First-principles data

| crystal | space group | system | functional | longest distance from Mo to its first shell of neighbours [Å] | mean transverse strain [%] |
|---|---|---|---|---|---|
| Nb5VMo2 | C2 | -3% uniaxial strain along [100] | r2SCAN meta-GGA | 3.326 | 1.292 |